Task: estimate the r2SCAN result for Cu2CaO4 [Pmna] (at T = 300 K).
Answer: frequency below which phonons contribute 50% of κ_L 76 1/cm and frequency below which phonons contribute 90% of κ_L 203 1/cm